[PBEsol] amorphous SiO2 surface model (OH coverage = 4.1 nm⁻²), band of the Si-O stretch of OH bonded to Si (mixed with the bend of OH bonded to Si; motion of the slab's own bonds; the higher in wavenumber of 2 such; one mode per cell) at the reacting site after the step O-H* + Si(nPr)Cl3 → O-Si(nPr)Cl2* + HCl, 1.5 nm² cell (remark: not checked against measurements; one small patch, and a learned potential made the glass; the product may have lower forms; rough, from few k-points): infrared intensity (per cell, summed over both in-plane directions) = 34 km/mol